DFT results

compound; symmetry; case; theory; remark; result
(NH₂ + H)/Si(100)-(2×1) with one pair on every dimer and all pairs oriented alike along the row; -; "band of the antisymmetric Hf-Cl stretch of Cl bonded to Hf (mixed with the motion of the slab's own bonds; one mode per cell) at the reacting site after the step N-H* + HfCl4 → N-HfCl3* + HCl, 1.2 nm² cell"; r²SCAN+rVV10; "not checked against measurements; this method's intensities are noisy on Si and Ge, and weak ones by twofold or more; the product may have lower forms; less sure, as it couples to atoms that were held"; infrared intensity (per cell, field normal to the surface) 1.7 km/mol
AlH(acac)(a) → AlH(a) + acac(a) on iridium(111); -; acac: acetylacetonate; r²SCAN+rVV10//rev-vdW-DF2; this method puts whole depositions too far uphill; reaction energy (each species adsorbed separately) 1.62 eV
free pair of neutral chromium and silver atoms; -; lowest electronic state found, spin-unrestricted; scalar-relativistic MP2; unlike r2SCAN's; "net number of unpaired spins (1.1 Å apart) 1; net number of unpaired spins (1.2 Å apart) 1; net number of unpaired spins (1.3 Å apart) 1"
single Cu adatom on the W(110) surface whose outermost layer is one-quarter Pt; -; -; r²SCAN+rVV10; "this method missed its lab check on metal adatoms; the added element's arrangement is assumed"; adsorption energy from the free atom (negative if bound) -3.879 eV
decomposition CH₂N* → CH₂* + N* over Ni-terminated δ-Ni₂Si(100), indexed with b < a < c; -; -; rev-vdW-DF2; -; "C-N distance in the transition state (breaking bond) 1.99 Å; magnitude of the transition state's imaginary frequency (rigid slab) 374 cm-1; net Bader charge on the adsorbate in the transition state -1.76 e; zero-point correction to the forward barrier -0.06 eV"
[Al(C₆H₅O₇)(OH)(H₂O)₂]⁻ in aqueous solution; -; "octahedral, singlet, ligand bound by 1 alcohol OH and 2 carboxyl O, protonated at coordinated alcohol O; ligand, in any protonation state: citrate"; B3LYP-D4/C-PCM with no outer waters; -; "shortest bond length from Al to the ligand's carboxyl O 1.886 Å; longest bond length from Al to the ligand's carboxyl O 1.908 Å; bond length from Al to the ligand's alcohol OH 1.944 Å; bond length from Al to hydroxide 1.782 Å; shortest bond length from Al to water 1.967 Å; longest bond length from Al to water 1.991 Å"
gas-phase abstraction Ru(cymene)(tmm) + OH → Ru(cyclo[C(CH(CH3)2)CHCHC(CH2)CHCH])(tmm) + H2O; -; cymene: p-cymene, tmm: trimethylenemethane; ωB97X-D3(BJ); -; "C-H distance (reacting bond in the first reactant) 1.10 Å; C-H Mayer bond order (reacting bond in the first reactant) 0.96; Hirshfeld charge on the Ru in the first reactant 0.34 e; Hirshfeld charge on the C at the reaction site in the first reactant -0.10 e"
gas-phase reaction ZnCl2 + H2O → ZnCl(OH) + HCl; -; -; transition-state theory on ωB97M-V; "not checked against measurements; the saddle lies below the separated products; the barrier from the reactants' complex may be much higher"; "log10 of the rate per molecule in s⁻¹ under 100 Pa of the co-reactant (200 °C) -2.3; log10 of the rate per molecule in s⁻¹ under 100 Pa of the co-reactant (300 °C) -1.1; log10 of the rate per molecule in s⁻¹ under 100 Pa of the co-reactant (400 °C) -0.3"
SiClF₃ adsorbate on a Si/Ti-terminated (131) slab of C54-type TiSi₂ (bulk axes a < b < c); -; -; r²SCAN+rVV10//rev-vdW-DF2; the same calculation in rev-vdW-DF2 missed its lab check; "adsorption energy (negative if bound) -0.72 eV; formation energy (against HF(g), SiH4(g), HCl(g) and H2(g)) -5.69 eV"
gaseous CuCl(PMe3); -; name: chloro(trimethylphosphine)copper; ωB97M-V//ωB97X-D3(BJ); "not checked against measurements; the double hybrid and the other functionals disagree"; "vertical ionization energy 8.81 eV; adiabatic ionization energy 8.51 eV"
rock salt YS; Fm3̄m; r2SCAN structure; LAK; -; mean Fermi velocity 9.66 ×10⁵ m/s
splitting of CH₃C(C)CC(CH)CH₃* into co-products CH₃C(C)CH* and CH₃CC* on the (101̄1) face of ruthenium; -; -; RPBE//rev-vdW-DF2; not checked against measurements; reaction energy (each species adsorbed separately) -0.58 eV